Simulation summary

According to PBE, SnNbMoSe6 (space group P3m1, trigonal) (at a pressure of 8 GPa) has a density of states N(E) averaged over approximately EF ± 0.2 eV of 0.370 states/eV per atom. At the rev-vdW-DF2 level, Ge4S2SeTe (space group Pm, monoclinic) (+2% isotropic strain within the (001) plane) (remark: doubtful) shows an elastic strain energy of 4.767 meV/atom. According to r2SCAN, Ta2Nb3TiC6 (space group Pm, monoclinic) (uniaxial [010] strain of -3.6%) has a distance from Ta to its farthest first-shell neighbor of 2.249 Å and a mean lateral strain ε_lat of 0.847 %. According to LDA, Ga2PAs (space group Cm, monoclinic) has a harmonic mean of the directional hole effective masses of 0.157 m_0. At the PBEsol level, TaNbV4 (space group F-43m, cubic) (fixed TaNbCr4 cell) shows a density of states N(E) averaged over approximately EF ± 0.2 eV of 1.328 states/eV per atom. According to PBE+D3(BJ), Cd2AsCl (space group P3m1, trigonal) has a ΔHf of -0.33 eV/atom. At the PBEsol level, HfZr3O8 (space group P-4m2, tetragonal) (+0.8% isotropic strain within the (110) plane) shows an elastic strain energy of 1.657 meV/atom and a half-trace of the in-plane stress tensor (compression negative) of 3.200 GPa. At the PET-MAD-S 1.6 (machine-learned potential) level, HfZrN2 (space group P-6m2, hexagonal) (remark: without LO-TO splitting) shows an ω_max(Γ) of 646 cm-1.